Compound; Symmetry; Functional; Result
AuNi₂In; F222; r2SCAN; "electronic DOS in a window of about ±0.4 eV centered on the Fermi energy 0.817 states/eV per atom; highest Gamma-point phonon wavenumber of the calculated cell 211.4 cm⁻¹"
Hf₂C; Fd-3m; HSE06; electronic DOS in a window of about ±0.4 eV centered on the Fermi energy 0.286 states/eV per atom